K2ZnCoH6 (space group P-3m1) was studied in DFT (r2SCAN), where its net spin moment equals 0.10 μ_B/atom.
Within SCAN, SrNiMnGe2 (space group I-4m2) (on the lattice of SrPdMnGe2) is found to have a net spin moment of 0.66 μ_B/atom.
Within DFT (LDA), H2Mn2O3 (space group P-3m1) (on the lattice of H2Zn2O3) is found to have a net spin moment of 1.32 μ_B/atom.
MnFeGe (space group P63/mmc) (at 6 GPa) was studied in PBEsol+SOC, where its net spin moment equals 0.88 μ_B/atom.
CrAl (space group Fd-3m) (-1.5% biaxial strain in the (110) plane) was studied in DFT (PBEsol), where its net spin moment equals 0.00 μ_B/atom.
Within vdW-DF2, VBr2I (space group Ama2) (spins up-up-down-down) is found to have a net spin moment of 0.00 μ_B/atom.
Within DFT (r2SCAN), VHg (space group P21/m) (on the lattice of VAu) is found to have a net spin moment of 0.17 μ_B/atom.
Within DFT (PBEsol), UFe2In (space group Fm-3m) (remark: doubtful) is found to have a net spin moment of 0.09 μ_B/atom.
Within hybrid DFT (HSE06), Co2NiPd (space group P4/nmm) (on the lattice of Co2PtPd) is found to have a net spin moment of 1.24 μ_B/atom.
Within DFT (r2SCAN), Hf2TiCrN4 (space group Pmm2) is found to have a net spin moment of 0.29 μ_B/atom.
Within r2SCAN+SOC, CrCd3 (space group Pm-3m) (remark: not the ground state) is found to have a net spin moment of 1.02 μ_B/atom.
Co3GeSi (space group Cmcm) (-0.8% biaxial strain in the (001) plane) was studied in WC, where its net spin moment equals 0.24 μ_B/atom.